- Hf2TiZrO8 (#111): LAK (remark: doubtful: it includes the strain energy of another functional's geometry) E_form -3.74 eV per atom
- ZrTiGe2Si2 (#5): GGA-PBEsol E_form -0.58 eV per atom